First-principles data

## cubic gallium arsenide, zinc–hydrogen complex (Zn$_\text{Ga}$–H$_\text{i}$), charge state 0, C_3v symmetry
PBEsol at r2SCAN's lattice results
bond length r(H–As) at the defect centre (64-site cell, one-point Brillouin-zone sampling): 1.543 Å